Simulation summary

| Crystal | Space group | System | Method | Result |
|---|---|---|---|---|
| LaPdAuAg intermetallic | #160 | - | r²SCAN | basal-plane resistivity scaling figure of merit (ρ_0λ) 15.12 10⁻¹⁶ Ω m²; (ρλ)_c 33.31 10⁻¹⁶ Ω m² |
| HfInSSe | #160 | - | PBEsol | basal-plane resistivity scaling figure of merit (ρ_0λ) 15.23 10⁻¹⁶ Ω m²; (ρλ)_c 54.71 10⁻¹⁶ Ω m² |
| MgZr3 | P-6m2 | - | r²SCAN | basal-plane resistivity scaling figure of merit (ρ_0λ) 13.78 10⁻¹⁶ Ω m²; (ρλ)_c 24.85 10⁻¹⁶ Ω m² |
| Ba2SrCd2 intermetallic | #164 | - | PBEsol | basal-plane resistivity scaling figure of merit (ρ_0λ) 22.31 10⁻¹⁶ Ω m²; (ρλ)_c 16.80 10⁻¹⁶ Ω m²; ν_VRH 0.276; polycrystalline P-wave velocity 2.455 km s⁻¹; shear sound speed (polycrystalline) 1.366 km s⁻¹; Debye temperature from elastic constants 132.3 K |
| ZrTi2Cu intermetallic | #123 | - | r2SCAN+rVV10 | basal-plane resistivity scaling figure of merit (ρ_0λ) 13.91 10⁻¹⁶ Ω m²; (ρλ)_c 40.93 10⁻¹⁶ Ω m² |
| ScTaP2 | R-3m | on the lattice of ScZrP2 | r²SCAN | basal-plane resistivity scaling figure of merit (ρ_0λ) 14.72 10⁻¹⁶ Ω m²; (ρλ)_c 24.08 10⁻¹⁶ Ω m² |
| AsGePSn | #160 | - | r²SCAN | basal-plane resistivity scaling figure of merit (ρ_0λ) 12.97 10⁻¹⁶ Ω m²; (ρλ)_c 49.40 10⁻¹⁶ Ω m² |
| TaIr3Al2 intermetallic | #123 | - | PBEsol | basal-plane resistivity scaling figure of merit (ρ_0λ) 11.20 10⁻¹⁶ Ω m²; (ρλ)_c 13.34 10⁻¹⁶ Ω m²; ν_VRH 0.271; polycrystalline P-wave velocity 5.368 km s⁻¹; shear sound speed (polycrystalline) 3.008 km s⁻¹; Debye temperature from elastic constants 412.8 K |
| SeSiY2 | #166 | lattice fixed to that of Sc2SiSe | PBEsol | basal-plane resistivity scaling figure of merit (ρ_0λ) 24.34 10⁻¹⁶ Ω m²; (ρλ)_c 48.60 10⁻¹⁶ Ω m² |
| niobium nickel germanide (NbNiGe) | #139 | - | PBEsol | basal-plane resistivity scaling figure of merit (ρ_0λ) 19.26 10⁻¹⁶ Ω m²; (ρλ)_c 11.51 10⁻¹⁶ Ω m²; ν_VRH 0.291; polycrystalline P-wave velocity 6.160 km s⁻¹; shear sound speed (polycrystalline) 3.343 km s⁻¹; Debye temperature from elastic constants 460.3 K |
| niobium titanium carbide (NbTiC2) | #123 | - | r2SCAN+D3(BJ)-ATM | basal-plane resistivity scaling figure of merit (ρ_0λ) 9.720 10⁻¹⁶ Ω m²; (ρλ)_c 9.404 10⁻¹⁶ Ω m² |
| HfBe2 intermetallic | #191 | - | r²SCAN | basal-plane resistivity scaling figure of merit (ρ_0λ) 10.72 10⁻¹⁶ Ω m²; (ρλ)_c 6.873 10⁻¹⁶ Ω m² |
| YTi2N3 | P-3m1 | - | PBEsol | basal-plane resistivity scaling figure of merit (ρ_0λ) 9.909 10⁻¹⁶ Ω m²; (ρλ)_c 14.32 10⁻¹⁶ Ω m²; ν_VRH 0.228; polycrystalline P-wave velocity 8.891 km s⁻¹; shear sound speed (polycrystalline) 5.278 km s⁻¹; Debye temperature from elastic constants 790.0 K |
| COZr2 | #166 | +1% [0001] uniaxial strain, lateral dimensions fixed | r²SCAN | basal-plane resistivity scaling figure of merit (ρ_0λ) 9.720 10⁻¹⁶ Ω m²; (ρλ)_c 29.98 10⁻¹⁶ Ω m²; strain energy 1.304 meV/atom; uniaxial stress σ (positive in tension) 3.267 GPa |
| Ru2Rh intermetallic | #139 | - | SOGGA | basal-plane resistivity scaling figure of merit (ρ_0λ) 4.003 10⁻¹⁶ Ω m²; (ρλ)_c 6.741 10⁻¹⁶ Ω m² |
| V2CuAl intermetallic | #139 | - | r²SCAN | basal-plane resistivity scaling figure of merit (ρ_0λ) 7.641 10⁻¹⁶ Ω m²; (ρλ)_c 16.17 10⁻¹⁶ Ω m² |
| ScAg5 intermetallic | #189 | - | PBEsol | basal-plane resistivity scaling figure of merit (ρ_0λ) 14.44 10⁻¹⁶ Ω m²; (ρλ)_c 10.20 10⁻¹⁶ Ω m²; ν_VRH 0.355; polycrystalline P-wave velocity 4.101 km s⁻¹; shear sound speed (polycrystalline) 1.947 km s⁻¹; Debye temperature from elastic constants 252.3 K |
| Ca2PSbSn2 | #99 | - | PBEsol | basal-plane resistivity scaling figure of merit (ρ_0λ) 19.45 10⁻¹⁶ Ω m²; (ρλ)_c 97.97 10⁻¹⁶ Ω m²; ν_VRH 0.275; polycrystalline P-wave velocity 3.968 km s⁻¹; shear sound speed (polycrystalline) 2.209 km s⁻¹; Debye temperature from elastic constants 241.7 K |
| MgScNi intermetallic | #107 | - | r2SCAN+rVV10 | basal-plane resistivity scaling figure of merit (ρ_0λ) 14.40 10⁻¹⁶ Ω m²; (ρλ)_c 9.940 10⁻¹⁶ Ω m² |
| BaCaPtGa intermetallic | #160 | - | PBEsol | basal-plane resistivity scaling figure of merit (ρ_0λ) 15.80 10⁻¹⁶ Ω m²; (ρλ)_c 29.70 10⁻¹⁶ Ω m²; ν_VRH 0.316; polycrystalline P-wave velocity 2.480 km s⁻¹; shear sound speed (polycrystalline) 1.285 km s⁻¹; Debye temperature from elastic constants 135.1 K |
| Ti3RuAl2 | P4/mmm | - | PBEsol | basal-plane resistivity scaling figure of merit (ρ_0λ) 8.874 10⁻¹⁶ Ω m²; (ρλ)_c 15.67 10⁻¹⁶ Ω m²; ν_VRH 0.338; polycrystalline P-wave velocity 6.056 km s⁻¹; shear sound speed (polycrystalline) 2.994 km s⁻¹; Debye temperature from elastic constants 402.1 K |
| RuPd intermetallic | #164 | - | r²SCAN | basal-plane resistivity scaling figure of merit (ρ_0λ) 5.373 10⁻¹⁶ Ω m²; (ρλ)_c 8.876 10⁻¹⁶ Ω m² |
| tantalum gallium silicide (Ta4GaSi) | #97 | - | PBEsol | basal-plane resistivity scaling figure of merit (ρ_0λ) 23.55 10⁻¹⁶ Ω m²; (ρλ)_c 8.627 10⁻¹⁶ Ω m²; ν_VRH 0.258; polycrystalline P-wave velocity 5.223 km s⁻¹; shear sound speed (polycrystalline) 2.984 km s⁻¹; Debye temperature from elastic constants 390.5 K |
| BHf2Se | #160 | - | r²SCAN | basal-plane resistivity scaling figure of merit (ρ_0λ) 13.34 10⁻¹⁶ Ω m²; (ρλ)_c 47.06 10⁻¹⁶ Ω m² |
| CaCu2GaAl | I-4m2 | - | PBEsol | basal-plane resistivity scaling figure of merit (ρ_0λ) 8.033 10⁻¹⁶ Ω m²; (ρλ)_c 12.61 10⁻¹⁶ Ω m²; ν_VRH 0.315; polycrystalline P-wave velocity 4.952 km s⁻¹; shear sound speed (polycrystalline) 2.572 km s⁻¹; Debye temperature from elastic constants 331.8 K |
| CdIrZn2 intermetallic | #119 | - | r²SCAN | basal-plane resistivity scaling figure of merit (ρ_0λ) 12.73 10⁻¹⁶ Ω m²; (ρλ)_c 13.04 10⁻¹⁶ Ω m² |
| Lu2PtAg | P4/mmm | - | r²SCAN | basal-plane resistivity scaling figure of merit (ρ_0λ) 9.331 10⁻¹⁶ Ω m²; (ρλ)_c 9.241 10⁻¹⁶ Ω m² |
| Sc3ZrAs2 | P-4m2 | - | PBEsol | basal-plane resistivity scaling figure of merit (ρ_0λ) 13.08 10⁻¹⁶ Ω m²; (ρλ)_c 36.32 10⁻¹⁶ Ω m²; ν_VRH 0.262; polycrystalline P-wave velocity 5.670 km s⁻¹; shear sound speed (polycrystalline) 3.219 km s⁻¹; Debye temperature from elastic constants 396.5 K |
| TaV2Ga intermetallic | #123 | - | r²SCAN | basal-plane resistivity scaling figure of merit (ρ_0λ) 16.09 10⁻¹⁶ Ω m²; (ρλ)_c 12.23 10⁻¹⁶ Ω m² |
| BaCuSn | P4/nmm | - | PBEsol | basal-plane resistivity scaling figure of merit (ρ_0λ) 13.76 10⁻¹⁶ Ω m²; (ρλ)_c 156.2 10⁻¹⁶ Ω m²; ν_VRH 0.310; polycrystalline P-wave velocity 2.932 km s⁻¹; shear sound speed (polycrystalline) 1.538 km s⁻¹; Debye temperature from elastic constants 169.5 K |
| AsSbSr4 | #123 | - | PBEsol | basal-plane resistivity scaling figure of merit (ρ_0λ) 28.67 10⁻¹⁶ Ω m²; (ρλ)_c 27.86 10⁻¹⁶ Ω m²; ν_VRH 0.278; polycrystalline P-wave velocity 3.625 km s⁻¹; shear sound speed (polycrystalline) 2.010 km s⁻¹; Debye temperature from elastic constants 202.3 K |
| TiNb2 | I4/mmm | - | PBEsol | basal-plane resistivity scaling figure of merit (ρ_0λ) 4.307 10⁻¹⁶ Ω m²; (ρλ)_c 6.934 10⁻¹⁶ Ω m² |